At the GGA-PBE level, a C dopant on a N site (C_{N}) (next to 3 Mo and 3 Nb) in niobium molybdenum nitride NbMoN2 in P-6m2 (25% C substitution) shows an average DOS within approximately ±0.4 eV of the Fermi level of 0.296 states/eV per atom.

According to GFN1-xTB (tight binding), an Al dopant on a Si site (Al_{Si}) (site 6 of 6) in Si6CGe5 in P3m1 (on 1 of 18 sublattice sites) has an average DOS within approximately ±0.4 eV of the Fermi level of 0.158 states/eV per atom.

According to optB88-vdW, 3R-molybdenum diselenide has a hole conductivity effective mass (directional harmonic mean) of 0.935 m_e. Experiment gives MoSe2 (phase not stated) a hole mass of 0.75 m_e (monolayer, spin-resolved, heavier of two spin-split valence bands).

According to TPSS, CsScCl3 in P63/mmc has an average DOS within approximately ±0.4 eV of the Fermi level of 0.331 states/eV per atom.